[DFT-r2SCAN] low-density amorphous InGaZnO4 (4.75 g/cm³), O atom (bonded to 2 In and 2 Zn; 3.26 Å from the defect) at interstitial H (charge +1; as a hydroxyl; nearest metals Zn at 2.5 Å, In at 2.6 Å, Zn at 2.6 Å, In at 2.8 Å and In at 3.0 Å) (remark: not checked against measurements; a learned potential made the glass; without the cell's charged background, about 0.2 eV higher per unit of positive charge; with the core hole its sign may differ): initial-state O 1s binding-energy shift (relative to its element's mean in the defect-free film) = 0.37 eV, initial-state O 1s binding-energy shift (relative to the same atom without the defect) = 0.27 eV